DFT results

TaMoGe2Si2 (space group Amm2, orthorhombic) by AM05 (remark: doubtful: it includes the strain energy of another functional's geometry) => E_f -0.4 eV per atom
GeSc2Se4 (space group R3m, rhombohedral) by r2SCAN+rVV10 => E_f -1.4 eV per atom
ordered Cu2SnSe1.5S0.5Te (space group P1, triclinic) by DFT (LDA) => E_f -0.2 eV per atom
Ca2H2BrI (space group P4mm, tetragonal) by DFT-PBEsol => E_f -1.4 eV per atom
Ga3Al4P7 (space group I-4m2, tetragonal) by DFT-HSE06 => E_f -0.6 eV per atom
In2Al2AsBi3 (space group P3m1, trigonal) by LAK => E_f -0.1 eV per atom
Ti2MoAlN2 (space group Imm2) by vdW-DF-cx => E_f -1.0 eV per atom
GaAl6P7 (space group I-4m2, tetragonal) by r2SCAN+rVV10 => E_f -0.7 eV per atom